Simulation summary

formula & case & method & remark & ionization potential [eV] \\
\hline
stannic oxide (SnO$_{2}$) & 2D sheet, on the lattice of PtO2 & HSE06 & - & 9.83 \\
ScSbSeTe$_{2}$ & 2D sheet & rSCAN & - & 5.55 \\
GaInSSe & 2D sheet & PBE & doubtful & 5.96 \\
WSTe & 2D sheet, +1% biaxial strain in its plane & PBE0@PBE & doubtful & 4.83 \\